DFT results

r2SCAN+U gives the (100) surface of Mo2O3 in Pbcn (on: cation) an adsorption energy of O on a metal or metalloid ion of -0.68 eV.